strained cells' levels (r2SCAN, without spin-orbit coupling) predicts that La3CuSiSe7 (space group P6_3) has an electron deformation potential of 1.6 eV. strained cells' levels (r2SCAN, without spin-orbit coupling) predicts that Ge3P4 (space group I-42m) (temperature: 600, bands: hse06, carriers: electrons, doping: 19) has an electron deformation potential of 2.2 eV. strained cells' levels (r2SCAN, without spin-orbit coupling) gives Sr4Cu2O7 (space group C2/m) (temperature: 900, bands: hse06, carriers: electrons, doping: 19) an electron deformation potential of 1.4 eV. strained cells' levels (r2SCAN, without spin-orbit coupling) gives O3-NaScO2 (temperature: 300, bands: hse06, carriers: electrons, doping: 19) an electron deformation potential of 2.2 eV. strained cells' levels (r2SCAN, without spin-orbit coupling) predicts that Y3CuSnSe7 (space group P63) has an electron deformation potential of 2.2 eV. strained cells' levels (r2SCAN, without spin-orbit coupling) gives nitratine (NaNO3) (space group R-3c) an electron deformation potential of 0.6 eV. strained cells' levels (r2SCAN, without spin-orbit coupling) predicts that SrLaO2Br (space group Cmcm) has an electron deformation potential of 1.3 eV. strained cells' levels (r2SCAN, without spin-orbit coupling) gives MgZn2Se3 (space group Cmc21) (temperature: 600, bands: hse06, carriers: electrons, doping: 19) an electron deformation potential of 5.5 eV. strained cells' levels (r2SCAN, without spin-orbit coupling) gives Zn3SeS2 (space group Cc) an electron deformation potential of 6.6 eV. strained cells' levels (r2SCAN, without spin-orbit coupling) gives Bi2AlSe4Br (space group C2/m) an electron deformation potential of 2.3 eV. strained cells' levels (r2SCAN, without spin-orbit coupling) gives Cd2OS (space group I-42d) an electron deformation potential of 2.6 eV. strained cells' levels (r2SCAN, without spin-orbit coupling) predicts that RbBiS2 (space group R-3m) has an electron deformation potential of 4.5 eV.